First-principles data

HSE06 gives AuSnSb (P213) an electronic DOS in a window of about ±0.4 eV centered on the Fermi energy of 0.289 states/eV per atom. HSE06 gives Co4IrRhSi2 (P-4m2) (remark: doubtful: it relaxed to a cell whose proportions differ from the given one's by over 8%) an average volume per atom of 12.0 Å^3/atom.